Simulation summary

Compound	System	Method	Remark	Result
chlorinated monoclinic HfO2(-111) with 2.3 terminal Cl per nm² and 6.9 bridging Cl per nm²	one impact of a neutral 15 eV Ar atom, incident along the normal, aimed at a point 0.1 Å from the highest atom, which is Cl, on a line that passes 0.07 Å from Cl 2.1 Å above the top and 0.70 Å from Hf 0.2 Å below the top, slab at 0 K, depths below the host's highest atom, negative above it	r2SCAN molecular dynamics	one trajectory, not a mean	distance from the projectile to its nearest atom (at 98.8 fs) 3.70 Å; distance from the projectile to its nearest atom (at 133.9 fs) 3.78 Å; distance from the projectile to its nearest atom (at 166.9 fs) 4.06 Å
bare Si(100) p(2x2) slab with tilted dimers	one impact of a neutral 50 eV Kr atom, incidence along the surface normal, impact parameter 1.79 Å with respect to first-layer Si and 0.84 Å with respect to Si at 1.4 Å depth, surface temperature 0 K, depth counted downward from the top host atom	r2SCAN molecular dynamics	one trajectory, not a mean	distance from the projectile to its nearest atom (at 38.1 fs) 1.74 Å; distance from the projectile to its nearest atom (at 39.6 fs) 1.75 Å; distance from the projectile to its nearest atom (at 116.7 fs) 2.49 Å; distance from the projectile to its nearest atom (at 314.7 fs) 2.77 Å; distance from the projectile to its nearest atom (at 524.7 fs) 3.08 Å; distance from the projectile to its nearest atom (at 704.7 fs) 4.05 Å